compound & method & surface concentration of electrically active dopant [10¹⁹ cm⁻³] \\
\hline
60 nm of Ge with 1.5×10²⁰ cm⁻³ Ga on 1×10¹⁸ cm⁻³ As, after 40 s at 750 °C & r2SCAN solubilities by mass action, with pair-diffusion equations & 15.0 \\